Simulation summary

compound & symmetry & theory & density of states within about 0.4 eV of the Fermi level [states/eV per atom] & shear modulus (Hill average) [GPa] & Young's modulus (Hill average) [GPa] & Poisson's ratio (Hill average) & longitudinal speed of sound in a polycrystal [km/s] & transverse speed of sound in a polycrystal [km/s] \\
\hline
Sr2Cu2Zn & C2/m, #12 & PBEsol & 0.529 & 17.76 & 45.29 & 0.275 & 3.318 & 1.849 \\